- perovskite CaTiO3/CaHfO3 (111) superlattice, 3 cation layers alternating with 1, no applied stress, P21/c space group: r2SCAN+rVV10 (remark: not checked against measurements) ECoN(Ti) 6, Δr_max(Ti) from the ideal site 0.03 Å, average distance from Hf to its bonded neighbors 2.059 Å, shortest bond distance involving hafnium 2.056 Å, ECoN(Hf) 6, Δr_max(Hf) from the ideal site 0.00 Å